Calculated properties

HISS predicts that interstitial O near the interface of orthorhombic Hf0.5Zr0.5O2(100) on amorphous Al2O3 (0.6 Å into the orthorhombic Hf0.5Zr0.5O2 from interface 1, bonded to 1 Hf + 1 O + 1 Zr at charge 0, bonded to 2 Al + 1 Hf + 1 Zr at charge -2) (remark: one site in one model; shallow levels aren't counted; the defect moves or rebonds away from this site; its depth differs with its charge) has an equilibrium defect charge state for E<sub>F</sub> at the orthorhombic Hf<sub>0.5</sub>Zr<sub>0.5</sub>O<sub>2</sub> VBM of 0.00 e and an equilibrium defect charge state for E<sub>F</sub> at the orthorhombic Hf<sub>0.5</sub>Zr<sub>0.5</sub>O<sub>2</sub> CBM of -2 e.
DFT-HSE06 predicts that an O vacancy with added H and F near the interface of orthorhombic Hf0.5Zr0.5O2(100) on amorphous SiO2 (offset 0.7 Å from interface no. 1 toward the interior of the orthorhombic Hf<sub>0.5</sub>Zr<sub>0.5</sub>O<sub>2</sub>) (remark: one site in one model; shallow levels aren't counted; its depth differs with its charge) has an equilibrium defect charge state for E<sub>F</sub> at the orthorhombic Hf<sub>0.5</sub>Zr<sub>0.5</sub>O<sub>2</sub> VBM of 2 e and an equilibrium defect charge state for E<sub>F</sub> at the orthorhombic Hf<sub>0.5</sub>Zr<sub>0.5</sub>O<sub>2</sub> CBM of -2 e.